## Bi24SnGeO40 in P23
HSEsol results
magnetization M: 0.00 μB/atom

## lithium metagermanate (Li2GeO3) in Cmc21, (100) facet
HSE06, as a correction to r2SCAN+rVV10 results
HSE06 ionisation potential (IP) for the lowest-energy facet: 7.34 eV
electron affinity (EA) from the HSE06 hybrid functional: 1.50 eV

## Cs3In2I7 in I4/mmm
r2SCANh results
magnetization M: 0.00 μB/atom

## SrPb2Cl6 in Pnma
r2SCAN meta-GGA results
volumetric mass density: 5.00 g/cm^3
energy relative to competing phases: 5 meV atom⁻¹
cohesion energy: 3.57 eV per atom

## MgCd2Te3 in Cc
r2SCAN+rVV10 results
magnetization M: 0.00 μB/atom

## pseudowollastonite-type strontium metasilicate
HSE06 hybrid DFT results
magnetization M: 0.00 μB/atom

## zircon-type scandium orthovanadate in I41/amd
HSE06 hybrid DFT results
electron Fermi-surface complexity factor calculated with the HSE06 hybrid functional: 1
HSE06 electron effective mass along the lightest direction: 0.85 mₑ
HSE06 conduction-band effective mass in the heavy-mass direction: 1.25 mₑ
minimum same-k energy spacing from the lowest conduction band to the next near the conduction band minimum in HSE06: 0.88 eV
assured Fermi surface complexity factor for electrons from HSE06: 1
assured electron density-of-states effective mass (HSE06): 1.07 mₑ

## Al12Pb(110) surface in I4/mmm
r2SCAN meta-GGA results
surface energy γ: 0.78 J m⁻²

## BaPd2SnSb(11-1) surface in P21/m
r2SCAN meta-GGA results
work function φ: 3.81 eV

## Sn7SbO16(101) surface in Immm
r2SCAN meta-GGA results
surface energy γ: 1.14 J m⁻²

## calcium thiocyanate (Ca(SCN)2) in C2/c, substitutional P impurity at the S site (P(S))
the study of a defect in HSE06 (with r2SCAN+rVV10's lattice and size correction) results
HSE06 donor charge transition level below the conduction band minimum: 3.32 eV
HSE06 defect acceptor level above the VBM: 2.25 eV
HSE06-calculated depth ΔE of the deepest defect level from the closer of Ec and Ev: 2.25 eV

## Y2Al3Si(0001) surface in R-3m
the study of adsorption in HSE06 (starting from r2SCAN's structures) results
hybrid-DFT (HSE06) adsorption energy for *Cl: -2.318 eV